- La2Zn7Ag (space group Amm2): SOGGA (remark: doubtful: the cell and its end members may not have kept one structure) energy of mixing from LaZn4 and LaAg4 in the Cmcm structure 9.735 meV/atom